First-principles data

Task: estimate the SCAN result for WTeCrMoSe12 (space group P4, No. 75).
Answer: electronic DOS in a window of about ±0.4 eV centered on the Fermi energy 0.204 states/eV per atom

Q: What does r²SCAN give for zinc-blende CdS (space group F-43m)?
A: The directionally averaged hole effective mass (harmonic mean) is 0.347 m_0 and the melting point is 1515 K.
Experimentally, CdS (wurtzite, zincblende) has a hole mass of 0.8 m_e (300 K) and a melting point of 1475 °C.

Task: estimate the r²SCAN result for AlAg (space group R-3m, No. 166).
Answer: volume 16 A^3/atom

Q: What does PBEsol give for fluorite-type PtSn2?
A: The electronic DOS in a window of about ±0.2 eV centered on the Fermi energy is 0.335 states/eV per atom and the average band velocity magnitude at EF is 9.278 10⁵ m/s.

Q: What does LDA give for GeSiO4 (space group P21)?
A: The electron effective mass m* is 0.53 m_0.

Task: estimate the PBE result for Ta4NbHfC4 (space group C2/m) (on the lattice of Ta4NbVC4).
Answer: electronic DOS in a window of about ±0.2 eV centered on the Fermi energy 0.297 states/eV per atom

Task: estimate the LDA result for BaZrTi2O7 (space group Imma, No. 74).
Answer: directionally averaged hole effective mass (harmonic mean) 0.745 m_0

Task: estimate the vdW-DF-cx result for Li2ZrWO6 (space group R3, No. 146) ((0001) biaxial strain, ε∥ = -1.5%, ε⊥ = 0).
Answer: directionally averaged hole effective mass (harmonic mean) 2.101 m_0

Task: estimate the PBEsol result for Na6CS (space group Pmmm, No. 47) (at 4.5 gigapascals).
Answer: maximum distance from Na to its first-shell neighbors 2.964 Å and volume strain εV -14.75 %

Task: estimate the PET-OMat-S (machine-learned potential) result for Nb4Pt3P8 (space group P-4m2, No. 115).
Answer: lowest q = 0 optical phonon frequency ν_opt (minus sign if imaginary) -131.5 cm^-1

Q: What does rev-vdW-DF2 give for WMoSe3Te (space group P3m1, No. 156) ((0001)-plane biaxial strain: +1.6%)?
A: The E_strain is 6.567 meV atom⁻¹ and the average in-plane normal stress (+ tensile, − compressive) is 3.025 GPa.

Task: estimate the PBEsol result for trigonal K2GeF6 (uniaxially strained by -1% along [0001]).
Answer: static dielectric constant κ 7

Task: estimate the MACE-MPA-0+D3(BJ) (machine-learned potential) result for Ga2TeSe (space group P3m1, No. 156) (remark: without LO-TO splitting).
Answer: highest-frequency Γ mode without LO–TO splitting 265 cm^-1

Q: What does LDA give for FeCo2Pt (space group P2/m, No. 10) (shear strain of +2.25% between the [010] and [100] directions)?
A: The magnetization M is 1.5 μB per atom.

Task: estimate the PBE result for YRh3C (space group Pm-3m, No. 221) (+3% strain along [111], no Poisson relaxation).
Answer: lowest q = 0 optical phonon frequency ν_opt (minus sign if imaginary) 95.70 cm^-1

Task: estimate the PBEsol result for Sr2ZnN2 (space group I4/mmm, No. 139) ((001)-plane biaxial strain: -1%).
Answer: computed band-gap energy 0.8 eV